## tetragonal ordered Ga0.25Sc0.25Al0.5N (space group I-4m2, no. 119)
SCAN results
mh* (harmonic average over directions): 0.441 m_e

## cubic CoPTe (space group P213, no. 198)
MGGAC results
mh* (harmonic average over directions): 0.349 m_e

## monoclinic GeTi3O8 (space group P2/m, no. 10)
GLLB-SC results
mh* (harmonic average over directions): 2.064 m_e

## ZrSnPtS6 (space group P3m1), +0.5% biaxial strain in the (0001) plane
revTPSS results
mh* (harmonic average over directions): 2.460 m_e